DFT results

the reaction O2* → 2 O* on Ir(111) precovered with 1.2 (EtCp) per nm², 1.61 nm² cell by rev-vdW-DF2 (remark: this method missed its lab check on clean surfaces' barriers; the clean surface's cell may differ in width) -> transition-state energy relative to that on the clean surface, both referenced to the gas phase -0.01 eV
Langmuir–Hinshelwood step NH3* + Cl* → NH2* + HCl* on the (110) surface of Mo precovered with 8.9 Cl per nm², 1.12 nm² of surface per periodic cell by r2SCAN+rVV10//rev-vdW-DF2 (remark: the same calculation in rev-vdW-DF2 missed its lab check on clean surfaces' barriers; the barrier may be too high, as the path starts above the reactants' lowest state; the layer rearranges into a higher form than its reference, and a lower one may exist; it binds differently on the clean surface; the clean surface's value is doubtful) -> transition-state energy relative to that on the clean surface, both referenced to the gas phase 1.61 eV